Computed values

Compound, Symmetry, Functional, Mean distance d_avg of the 5 nearest atoms from the Cu site [Å]
Cu2HfZr2S8, C2/m, GGA-PBEsol, 2.358
monoclinic Cu₂Li₂MoO₄, C2/m, GGA-PBEsol, 2.190